CdCaAsCl (R-3m), with the lattice vectors of CaZnAsCl
functional: B3LYP
calculated smallest direct gap: 2.510 eV

beta-YPS (C2/m), (100) in-plane biaxial strain of +1.5%
functional: r2SCAN+D3(BJ)
calculated smallest direct gap: 5.460 eV